SmCu2O4 in C2/c by DFT-r2SCAN → formation enthalpy -1.88 eV per atom
Ti₂PdZn₂ in Cmmm, No. 65 by DFT-r2SCAN → formation enthalpy -0.35 eV per atom
Sc₃RuGa₃Sn₂ in P6̄2m, No. 189 by DFT-r2SCAN → formation enthalpy -0.61 eV per atom
La₃Fe₂ in C2/m, No. 12 by DFT-r2SCAN → formation enthalpy 0.21 eV per atom
Cs₆AgBr₅ in C2/m, No. 12 by r²SCAN+rVV10 → formation enthalpy -1.64 eV per atom
PaTa₃O₁₀ in Fddd, No. 70 by DFT-r2SCAN → formation enthalpy -3.30 eV per atom
MnRh₆Cu in P4/mmm, No. 123 by DFT-r2SCAN → formation enthalpy -0.06 eV per atom
MgPt₄ZnAl₂ in R3̄m, No. 166 by DFT-r2SCAN → formation enthalpy -0.89 eV per atom
Mg₅Pd₄Ga in P4/mmm, No. 123 by DFT-r2SCAN → formation enthalpy -0.61 eV per atom
NaTlFe₂Br₈ in C2/m, No. 12 by r²SCAN+U+rVV10 → formation enthalpy -0.87 eV per atom
YRh₄GaSn₂ in R3̄m, No. 166 by DFT-r2SCAN → formation enthalpy -0.68 eV per atom
Sc₃NiPd₂Al₃ in P6̄2m, No. 189 by DFT-r2SCAN → formation enthalpy -0.81 eV per atom